Task: estimate the r2SCAN+rVV10 result for the reaction Mo(cht)(CO)3 → C10H7MoO3* + H* (by C-H scission; Mo(cht)(CO)3 = tricarbonyl(cycloheptatriene)molybdenum) at a full inhibitor layer of (dimethylamino)trimethylsilane (bound by SiMe3(NMe2) → SiC5H14N* + ½ H2; 2.0 per nm²) on clean tungsten (110) surface (1.48 nm² cell) (remark: the inhibitors move aside, over an unknown barrier).
Answer: TS bond length of the reacting C–H pair 1.50 Å, TS bond length of the reacting H–W pair 1.82 Å and TS bond length of the reacting C–W pair 2.19 Å

Task: estimate the r2SCAN+rVV10 result for the reaction RuCp2 → C10H9Ru* + H* (by C-H scission; RuCp2 = bis(cyclopentadienyl)ruthenium) at a full inhibitor layer of bis(dimethylamino)dimethylsilane (bound by SiMe2(NMe2)2 → SiC6H17N2* + ½ H2; 1.9 per nm²) on clean ruthenium (0001) surface (1.57 nm² cell) (remark: an unconfirmed saddle; the inhibitors move aside, over an unknown barrier).
Answer: TS bond length of the reacting C–H pair 1.57 Å, TS bond length of the reacting H–Ru pair 1.62 Å and TS bond length of the reacting C–Ru pair 2.10 Å